Calculated properties

With HSE06-D3(BJ)//r2SCAN+rVV10, we obtain for the ligand transfer F* + Al(CH3)3 → CH3* + AlF(CH3)2, which hands CH3 to a top Hf atom (originally bonded to 6 F; already with 2 CH3 in place of as many F) on HfF4(100) slab (1.52 nm² cell) (remark: not checked against measurements) a ΔE_ads before reaction (negative if bound) of -1.30 eV and an energy change of reaction at infinite separation of reactants and products, using the lowest-energy form of the surface found of 0.94 eV. Calculations on the etch step *Zr + *OH + HF(g) + NH3(g) → *Zr-F + H2O(g) + NH3(g) (HF turning OH into H2O, with NH3 as the proton's relay) on hydroxylated monoclinic ZrO2(001) slab with 7.5 bridging OH per square nanometre (1.07 nm² cell) with RPBE//r2SCAN+rVV10 (remark: not checked against measurements) yield a coadsorption energy E_coads of both reactant molecules (negative = bound) of -0.72 eV and a ΔE_rxn with reactants and products at infinite separation of -0.10 eV. Calculations on an N atom (bonded to 2 H and C, and to Cu of the surface) of intact adsorbed (3-aminopropyl)triethoxysilane on adsorbate-free Cu (111) facet (coverage 0.67 per nm²) with r2SCAN+rVV10 yield a d_N-H of 1.02 Å, a d_N-C of 1.48 Å, a r(N_ads–Cu_surf) of 2.10 Å and a height relative to the topmost heavy atom of the surface before adsorption of 2.3 Å. With r2SCAN+rVV10//rev-vdW-DF2, we obtain for oxygen loss from adsorbed HCOOH (HCOOH* → CHOH* + O*) on the Ir(111) slab carrying 1.9 preadsorbed C5H4Me groups per nm² (1.61 nm² cell) (remark: not checked against measurements) a ΔE_r (each adsorbed species calculated separately) of 0.10 eV. With rev-vdW-DF2, we obtain for Si3H8 adsorbed on Si-terminated PtSi(011) (axes b < a < c) precovered with 3.8 CH3 per nm² (1.58 nm² cell) a longest Si-H bond length in the adsorbate of 1.50 Å and a Si–Si bond length in the adsorbate of 2.35 Å. With PW6B95-D3(BJ)//ωB97X-D3(BJ), we obtain for the gas-phase ligand exchange Si(CH3)3(N(CH3)2) + GeH4 → SiH(CH3)3 + GeH3N(CH3)2 (remark: not checked against measurements) a ΔH‡ (298 K, singlet path, vs. separated reactants) of 159.7 kJ/mol. Calculations on the reactant-complex minimum on the gas-phase potential energy surface for Si(OCH3)3(CH2CH2CH3) + Si(OH)(OSiH3)3 → Si(OH)(OCH3)2(CH2CH2CH3) + Si(OCH3)(OSiH3)3 (singlet; second reactant: a molecular model of a lone silanol; surface modeled: silica) with PW6B95-D3(BJ)//ωB97X-D3(BJ) (remark: not checked against measurements) yield a ΔH_298 with respect to the isolated reactants of -55.8 kJ/mol. Calculations on interstitial Ar in Dy2O3 (space group Ia-3) with DFT-r2SCAN yield a d_min(Ar–O), q = -1 of 2.53 Å. Calculations on an O atom (bonded to 2 In and 1 Zn at 1.95 to 2.12 Å) in amorphous In-Ga-Zn-O (In:Ga:Zn = 5:1:3) (defect-free, quenched sample 6) with LAK on r2SCAN geometries (remark: such values missed their lab check; a learned potential made the glass) yield a ¹⁷O NMR quadrupolar coupling parameter C_Q of 4.27 MHz. With r2SCAN-D4/SMD//B3LYP-D4, we obtain for the Ge(OH)2F-GeH3 + HF reaction in water (Ge-Ge cleavage, Ge cluster model) (3 further explicit waters, etchant at 1 mol/L, associative path) (remark: this method missed its lab check) a relative Gibbs energy of the pre-reactive complex (25 °C, separated reactants as zero) of 16.4 kJ/mol, a Gibbs activation energy ΔG‡ of TS1 measured from the separate reactants (2 H transfers with formation of the Ge-F bond, 25 °C) of 42.2 kJ/mol, a free energy of intermediate 1 (adduct) at 25 °C with respect to the separated reactants of 14.2 kJ/mol, a Gibbs free energy of TS2 (Ge–Ge cleavage and H transfer) relative to the separated reactants at 25 °C of 162.8 kJ/mol, a relative Gibbs energy ΔG of INT2 (bond cleaved, incoming group bound to the central atom, 25 °C, separated reactants as zero) of 152.1 kJ/mol and a Gibbs free energy of the product complex relative to the separated reactants at 25 °C of 12.6 kJ/mol. With TASK on r2SCAN geometries, we obtain for Ti-doped InGaZnO4 (R3m, 4% of Zn sites, 4.9×10²⁰ cm⁻³) (crystal with Ga and Zn in separate layers, periodic array of neutral dopants, at the undoped r2SCAN lattice, no spin-orbit coupling) (remark: the same calculation in HSE06 missed its lab check) a Fermi level relative to the valence band maximum of 3.676 eV, an upward shift of the absorption onset energy of 1.014 eV, an electron optical effective mass of 0.434 m₀ and an unscreened plasma frequency of 1.77 eV. Calculations on one impact of a neutral 25 eV Kr atom on a-SiO2 (free OH areal density 1.4 nm⁻²) (incident along the normal, on a line that passes 0.34 Å from O 0.6 Å below the top and 1.46 Å from Si 1.2 Å below the top, slab at 0 K) with PBEsol on r2SCAN geometries (remark: not checked against measurements; a longer run might end differently; one trajectory, not a mean; a learned potential made the glass; too near zero to tell its sign) yield an irreversible energy change: relaxed slab with the Kr and all ejecta at rest, over the untouched slab and the free projectile of -0.02 eV.